Computed values

Calculations on a C dangling bond (backed by three Si) with added SH near the interface of SiO2 on the polar faces of 4H-SiC (0.9 Å into the 4H-SiC from interface 2, the C face, (000-1), of 4H-SiC against SiO2) with r2SCAN meta-GGA (remark: one site in one model; the site was built around H, so may be tight; a lower structure may be missing; not checked against measurements) yield an E_B vs. free SH radical, positive if bound, constant charge 0 of 1.72 eV, a binding energy (positive if bound) relative to a free SH radical (Fermi level at the VBM of 4H-SiC) of 1.84 eV, a binding energy (positive if bound) relative to a free SH radical (Fermi level at mid-gap of 4H-SiC) of 1.72 eV and a binding energy (positive if bound) relative to a free SH radical (Fermi level at the CBM of 4H-SiC) of 0.57 eV.